crystal  symmetry  functional  remark  alloy formation enthalpy from the Amm2 parent compounds Hf₃Nb₅N₈ and Hf₃Nb₅C₈ [meV atom⁻¹]
orthorhombic Hf₃Nb₅C₅N₃  Amm2  PET-MAD-S 1.6 (machine-learned potential)  doubtful: the cell and its end members may not have kept one structure  -27.69